{"formula": "bare molybdenum(110)", "case": "reaction [O]* + Mo(cht)(CO)3 → [O]Mo(cht)(CO)2* + CO (Mo(cht)(CO)3 = tricarbonyl(cycloheptatriene)molybdenum) at a full inhibitor layer of acetic acid (bound by AcOH → C2H3O* + O* + ½ H2; 3.9 per nm²), surface cell area 1.54 nm², p = 10 Pa", "xc": "transition-state theory on optB88-vdW//r2SCAN+rVV10", "remark": "not checked against measurements; a spectator ligand has slipped on or left its metal; with estimated vibrations", "Ea,des of the gaseous product at 250 °C (Arrhenius) [eV]": 0.96, "250 °C desorption rate constant of the gaseous product, as log10(k/s⁻¹)": 8.8}
{"formula": "H-terminated Si(110) (one H per top-layer Si atom)", "case": "RuO4 adsorbed, 1.25 nm² supercell", "xc": "r2SCAN+rVV10", "remark": "a lower, reacted state exists; an electron probably moves on adsorption", "supercell dipole moment change due to adsorption, positive when the positive end points to the vacuum [e Å]": -0.22, "zero-point vibrational energy correction to E_ads [eV]": 0.00, "entropy of adsorption in the harmonic approximation at 250 °C and 1 bar [J/(mol K)]": -131}
{"formula": "bare ruthenium(0001)", "case": "reaction [C6H5O3P]H* + Ru(EtCp)2 → [C6H5O3P]Ru(EtCp)* + EtCpH (Ru(EtCp)2 = bis(ethylcyclopentadienyl)ruthenium) at a full inhibitor layer of phenylphosphonic acid (bound by PhPO3H2 → PC6H6O3* + ½ H2; 1.9 per nm²), 1.57 nm² supercell", "xc": "optB88-vdW//r2SCAN+rVV10", "remark": "not checked against measurements; from a constrained structure, not a true saddle", "ETS relative to the separated reactants [eV]": -0.09, "surface reaction barrier starting from the adsorbed state [eV]": 1.16}
{"formula": "a-SiO2 (4.1 OH/nm²)", "case": "reaction C7H5O2* + H* → PhCOOH at a full inhibitor layer of benzoic acid (bound by PhCOOH + OH* → C7H5O2* + H2O; 3.4 per nm²), 1.45 nm² supercell", "xc": "transition-state theory on r2SCAN+rVV10", "remark": "this method missed its lab check on layers' densities and losses; an unconfirmed saddle; one patch of a glass that a learned potential made; the loss may only thin the layer; the slab has a lower form; with estimated vibrations", "common logarithm of the net per-site reaction rate in s⁻¹ at 150 °C, competition from other reactions ignored": -2.0, "common logarithm of the net per-site reaction rate in s⁻¹ at 250 °C, competition from other reactions ignored": 2.0, "common logarithm of the net per-site reaction rate in s⁻¹ at 350 °C, competition from other reactions ignored": 4.6, "common logarithm of the net per-site reaction rate in s⁻¹ at 450 °C, competition from other reactions ignored": 6.4}
{"formula": "bare (100) face of TiN", "case": "reaction [C6H6N]* + Ru(chd)(CO)3 → [C6H6N]Ru(chd)(CO)2* + CO (Ru(chd)(CO)3 = tricarbonyl(1,3-cyclohexadiene)ruthenium) at a full inhibitor layer of aniline (bound by aniline → C6H6N* + ½ H2; 4.5 per nm²), less one molecule per cell,, surface cell area 1.78 nm², p = 10 Pa", "xc": "transition-state theory on optB88-vdW//r2SCAN+rVV10", "remark": "not checked against measurements; a spectator ligand has slipped on or left its metal; an unconfirmed saddle; the separated products may be too high; with estimated vibrations", "common logarithm of the net per-site reaction rate in s⁻¹ at 150 °C, competition from other reactions ignored": -20.3, "common logarithm of the net per-site reaction rate in s⁻¹ at 250 °C, competition from other reactions ignored": -16.8, "common logarithm of the net per-site reaction rate in s⁻¹ at 350 °C, competition from other reactions ignored": -14.4}
{"formula": "bare copper(111)", "case": "reaction Ru(tmm)(CO)3 → Ru(CO)3* + tmm* (Ru(tmm)(CO)3 = tricarbonyl(trimethylenemethane)ruthenium) at a full inhibitor layer of octylphosphonic acid (bound by OctPO3H2 → PC8H18O3* + ½ H2; 5.4 per nm²), less one molecule per cell,, surface cell area 1.48 nm², p = 10 Pa", "xc": "transition-state theory on optB88-vdW//r2SCAN+rVV10", "remark": "not checked against measurements; a surface atom is drawn up, over an unknown barrier; from a constrained structure, not a true saddle; its electronic state is in doubt; the final products' energy is unknown; the inhibitors move aside, over an unknown barrier; the reference layer relaxed to a lower form; with estimated vibrations", "common logarithm of the net per-site reaction rate in s⁻¹ at 150 °C, competition from other reactions ignored": -35.0, "common logarithm of the net per-site reaction rate in s⁻¹ at 250 °C, competition from other reactions ignored": -28.4, "common logarithm of the net per-site reaction rate in s⁻¹ at 350 °C, competition from other reactions ignored": -23.9}
{"formula": "bare tungsten(110)", "case": "MoCl5 adsorbed on a full inhibitor layer of butanethiol (bound by BuSH → C4H9S* + ½ H2; 6.1 per nm²), less one molecule per cell,, surface cell area 1.48 nm², p = 10 Pa", "xc": "transition-state theory on rev-vdW-DF2//r2SCAN+rVV10", "remark": "not checked against measurements; it binds more strongly between the inhibitors; the adsorbed precursor is ionized, so this holds only at about one per cell; the reference layer relaxed to a lower form; with estimated vibrations", "lg θeq for molecular adsorption at 400 °C, with no reactions considered": -0.8}
{"formula": "a-Si3N4 surface bearing 4.3 NH2 groups and 4.3 NH groups per nm²", "case": "reaction N-H* + HfCl4 → N-HfCl3* + HCl at a full inhibitor layer of phenol (bound by phenol → C6H5O* + H*; 1.7 per nm²), less one molecule per cell,, 1.16 nm² supercell", "xc": "rev-vdW-DF2//r2SCAN+rVV10", "remark": "not checked against measurements; its edge-sharing tetrahedra may be unusually reactive; one patch of a glass that a learned potential made; the slab has a lower form", "ETS relative to the separated reactants [eV]": -1.42, "surface reaction barrier starting from the adsorbed state [eV]": 0.35, "inhibitor-induced shift in transition-state energy (inhibited minus uninhibited surface, each at its best site) [eV]": -0.35, "ΔEr for non-interacting reactants going to non-interacting products [eV]": -0.63}
{"formula": "fluorine-functionalized amorphous HfO2 at a coverage of 6.7 F/nm²", "case": "tricarbonyl(trimethylenemethane)ruthenium adsorbed on a full inhibitor layer of butanethiol (bound by BuSH + F* → C4H9S* + HF; 4.2 per nm²), 1.19 nm² supercell", "xc": "transition-state theory on r2SCAN+rVV10", "remark": "not checked against measurements; one patch of a glass that a learned potential made; the slab has a lower form; with estimated vibrations", "activation energy for molecular desorption from the Arrhenius equation at 250 °C [eV]": 0.58, "log10(ν_des / s⁻¹) for desorption of the intact molecule at 250 °C": 17.6, "common logarithm of k_des in s⁻¹ for the molecularly adsorbed species leaving intact at 150 °C": 10.7, "common logarithm of k_des in s⁻¹ for the molecularly adsorbed species leaving intact at 250 °C": 12.0, "common logarithm of k_des in s⁻¹ for the molecularly adsorbed species leaving intact at 350 °C": 12.9}
{"formula": "amorphous MoO3 with 4.1 OH per nm² (a model of molybdenum's native oxide), carrying the product of O-H* + MoO2(acac)2 → O-MoO2(acac)* + Hacac", "case": "reaction MoO2(acac)* + H2 → MoHO(OH)(acac)*, 1.46 nm² supercell", "xc": "optB88-vdW//r2SCAN+rVV10", "remark": "not checked against measurements; a structure isn't fully relaxed; one patch of a glass that a learned potential made; the precursor's own reaction is doubtful", "surface reaction barrier starting from the adsorbed state [eV]": 1.88}
{"formula": "fluorine-functionalized amorphous Al2O3 at a coverage of 7.2 F/nm²", "case": "reaction F* + HfCl4 → Cl* + HfFCl3, surface cell area 1.11 nm², p = 10 Pa", "xc": "transition-state theory on r2SCAN+rVV10", "remark": "this method missed its lab check on sticking probabilities; a higher saddle may lie on the way; a lower path may exist; includes a rearrangement of the surface; one patch of a glass that a learned potential made; other bonds change too; the product can fall back, so it assumes a further step that takes 1 s; the saddle may be that of another motion; the slab has a lower form", "common logarithm of the net per-site reaction rate in s⁻¹ at 150 °C, competition from other reactions ignored": 1.5, "common logarithm of the net per-site reaction rate in s⁻¹ at 350 °C, competition from other reactions ignored": 3.9, "common logarithm of the net per-site reaction rate in s⁻¹ at 450 °C, competition from other reactions ignored": 3.6}
{"formula": "wz-CoO(0001) with 5.7 bridging OH nm⁻², as a model of the native oxide on cobalt", "case": "reaction O-H* + Mo(cht)(CO)3 → O-Mo(CO)3(cht·H)* (Mo(cht)(CO)3 = tricarbonyl(cycloheptatriene)molybdenum), surface cell area 1.40 nm², p = 10 Pa", "xc": "transition-state theory on rev-vdW-DF2//r2SCAN+rVV10", "remark": "this method missed its lab check on sticking probabilities; includes a rearrangement of the surface; the adsorbed molecule has a nearly broken bond; this method nearly closes the oxide's gap; with estimated vibrations", "log10(k/s⁻¹) from the adsorbed state at 250 °C": -0.8}